At the r²SCAN level, Sc4Ag in I4/mmm shows a Sc 3d partial density of states at the Fermi level per eV per Sc atom of 0.80 and an Ag 4d partial density of states at the Fermi level per eV per Ag atom of 0.057.

At the r2SCAN+U level, Mn₃LiFr₂F₁₂ in R3̄, #148 shows a Curie temp. of 22 K, a molecular-field ordering temperature of 40 K, a Curie-Weiss temperature θCW of 40 K, a magnon band width of 7.8 meV, a quadratic spin-wave dispersion coefficient of 9.7 meV Å² and an exchange stiffness constant of 0.16 pJ/m.

According to r2SCAN+U+rVV10, InNiCsCl₆ in P312, #149 has an electron DOS effective mass of 16 m₀, a CB effective density of states at 300 K of 1.6e+21 cm^-3, a CB1–CB2 separation within the CBM spin channel of 0.00 eV, an energy distance to the bottom of the conduction band of opposite spin of 0.62 eV, an effective mass of a hole (m*h) of 6.9 m₀ and a mdh* of 7.4 m₀.

At the r²SCAN level, AlMnCa₂Se₅ in Cmc2₁, #36 shows a B0 of 44 GPa.

According to r2SCAN+rVV10, SnBa₂Rb₄P₄ in Cc, #9 has a Rb 4p orbital occupancy per atom of 6.0, a mean energy of the filled rubidium 4p states measured from the valence band edge of -11.77 eV, a Ba 5p orbital occupancy per atom of 6.0, a mean energy of the filled barium 5p states measured from the valence band edge of -13.23 eV, a Sn 5s orbital occupancy per atom of 1.3 and a mean energy of the filled tin 5s states measured from the valence band edge of -7.57 eV.

According to r2SCAN+rVV10, Pm₃LaCs₄Se₈ in R3̄m, #166 has an effective mass of electrons of 0.54 m₀.

According to r²SCAN, YMg4Au2 in P42/mnm has an Y 4d orbital occupancy per atom of 2.3, an yttrium 4d band centre (filled states only, Fermi level at zero) of -2.04 eV, an Au 5d orbital occupancy per atom of 9.8 and a gold 5d band centre (filled states only, Fermi level at zero) of -5.20 eV.

According to r2SCAN shifted to the HSE06 gap with spin–orbit coupling, Tl5BiSe4 in C2/m has a static index of refraction (electronic only) of 4.06, an electronic contribution to the dielectric constant of 16.5, an optical constant n at 589 nm of 4.44, an optical birefringence (λ → ∞) of 0.081, a refractive-index anisotropy at 589 nm of 0.422 and an optical absorption edge at 1 μm⁻¹ (direct transitions only) of 0.83 eV.